CsKZnBe2Te4 (C2/m) | r2SCAN+rVV10 | calculated density: 4.68 g/cm3 | ΔE vs. competing phases: 32 meV per atom | E_coh: 3.11 eV per atom